Task: estimate the ωB97X-D3(BJ) result for the gas-phase insertion MoH2(EtCp)2 + SiH2 → MoH(EtCp)2(SiH3).
Answer: molar entropy of the transition structure for elementary step 1 of 2 on the singlet PES relative to the separated reactants (298 K, 1 bar) -163.0 J/(mol K) and zero-point correction to the barrier measured from the separated reactants for step 1 of 2 on the singlet pathway 10.6 kJ mol⁻¹